harmonic transition-state theory on rev-vdW-DF2 gives the reaction O2* → 2 O* on Si-terminated tetragonal MoSi2(112) precovered with 7.3 O per nm² (1.24 nm² cell) (remark: this method missed its lab check on clean surfaces' barriers; the surface itself rearranges; the layer rearranges into a lower form than its reference; the layer has a lower arrangement that the search missed; counts from the reactant's rearranged layer; the top may be too high, as its layer is in a higher form than the reactant's; may include a further rebuilding of the surface) a 300 °C reverse rate constant per site at unit coverages, log10(k/s⁻¹) of -40.9.
harmonic transition-state theory on rev-vdW-DF2 predicts that the elementary step Al(CH3CH(CH2)CH3)(Cp)* → Al(Cp)* + CH3CH(CH2)CH3* on the Al/Co termination of CoAl(110) (remark: this method missed its lab check on barriers; a much lower path may exist) has a 300 °C reverse rate constant per site at unit coverages, log10(k/s⁻¹) of 1.4.
harmonic transition-state theory on rev-vdW-DF2 predicts that the reaction Mo(NH3)Cl* → MoCl* + NH3* on Mo/N-terminated β-Mo2N(001) (remark: this method missed its lab check on barriers; the program warned about an electronic state) has a 300 °C reverse rate constant per site at unit coverages, log10(k/s⁻¹) of 4.7.
harmonic transition-state theory on RPBE//rev-vdW-DF2 gives the reaction N2H4* + Cl* → NH2NH* + HCl* on Ru(0001) precovered with 6.9 Cl per nm² (1.02 nm² cell) (remark: an adsorbed state may be short-lived; the barrier may be too high, as the path starts above the reactants' lowest state) a 300 °C reverse rate constant per site at unit coverages, log10(k/s⁻¹) of 9.0.
harmonic transition-state theory on RPBE//rev-vdW-DF2 gives the reaction C6H6* → cyclo[CCHCHCHCHCH]* + H* on Si-terminated C54-TiSi2(111) a 300 °C reverse rate constant per site at unit coverages, log10(k/s⁻¹) of 5.4 and a log10 γ at 300 °C, γ = reaction probability per gas-surface collision of -15.2.
harmonic transition-state theory on RPBE//rev-vdW-DF2 gives the reaction Al(EtCp)(CH3)2* → Al(CH3)2* + (EtCp)* on Al/Ni-terminated NiAl(110) (remark: no saddle was found on the path) a 300 °C reverse rate constant per site at unit coverages, log10(k/s⁻¹) of 5.8 and a log10 γ at 300 °C, γ = reaction probability per gas-surface collision of -13.9.
harmonic transition-state theory on rev-vdW-DF2 predicts that SiF3N(CH3)2(ads) → N(CH3)2(ads) + SiF3(ads) on mixed-terminated (Co/Si) CoSi(100) (remark: this method missed its lab check on barriers; a lower minimum than the products' lies just after the saddle; the saddle is mainly another motion than the bond's breaking) has a 300 °C reverse rate constant per site at unit coverages, log10(k/s⁻¹) of 1.4.
harmonic transition-state theory on r²SCAN+rVV10//rev-vdW-DF2 predicts that HCOOH(ads) → COOH(ads) + H(ads) on Mo(110) at an O precoverage of 6.2 nm⁻² (supercell area of 1.12 nm²) (remark: the same calculation in rev-vdW-DF2 missed its lab check on clean surfaces' barriers; the barrier may be too high, as the path starts above the reactants' lowest state; the layer rearranges into a higher form than its reference, and a lower one may exist) has a 300 °C reverse rate constant per site at unit coverages, log10(k/s⁻¹) of 4.8.